Simulation summary

When Ta<sub>8</sub>Al<sub>2</sub>SiGe (P422) is calculated with r²SCAN-L, the E<sub>f</sub> is -0.33 eV/atom. We ran PBEsol on MgZn<sub>3</sub>Hg<sub>2</sub>S<sub>5</sub>Se (Cm) (remark: without LO-TO splitting) and found that its highest optical phonon frequency at Γ is 351 1/cm. When Hg<sub>2</sub>Zn<sub>3</sub>Se<sub>5</sub> (R3m) is calculated with HSE06, the calculated minimum vertical band gap is 0.692 eV. When SrNiCuGa (R3m) is calculated with r2SCAN, the ρ(300 K) is 11.5 μΩ-cm. When Hf<sub>2</sub>SnN MAX phase is calculated with PBEsol (remark: without LO-TO splitting), the highest optical phonon frequency at Γ is 533 1/cm. We ran r2SCAN on InAl<sub>3</sub>N<sub>3</sub>P (Amm2) and found that its E<sub>f</sub> is -0.68 eV/atom. We ran BLYP on ScAgGa (P-6m2) and found that its average volume per atom is 19.7 Å^3/atom. We ran PBEsol on stannite Cu2HgGeTe4 (I-42m) and found that its E<sub>f</sub> is -0.08 eV/atom. We ran PBEsol+SOC on Mn2SnO4 (Cmmm) and found that its highest spin magnetic moment among all atomic sites is 4.367 μ_B and its maximum absolute local orbital moment is 0.002 μ_B. We ran r2SCAN on Sc<sub>2</sub>Zr<sub>2</sub>Cu (I4/mmm) and found that its density ρ is 5.312 g/cm^3, its ⟨d<sub>NN</sub>⟩ is 2.946 angstrom, its lattice constant a is 3.170 angstrom, its c is 20.89 angstrom and its avg. NN distance at the Cu site (12 neighbors) is 2.921 angstrom. We ran LDA on CaPbMo<sub>2</sub>O<sub>8</sub> (I-4) and found that its E<sub>f</sub> is -2.36 eV/atom. When MgCdAl<sub>4</sub>O<sub>8</sub> (F-43m) is calculated with r2SCAN, the highest Γ-point phonon frequency of the simulation cell is 835.8 1/cm and the energy of mixing ΔE<sub>mix</sub> (reference states: CdAl<sub>2</sub>O<sub>4</sub> and MgAl<sub>2</sub>O<sub>4</sub>, both in space group Fd-3m) is 16.61 meV atom⁻¹.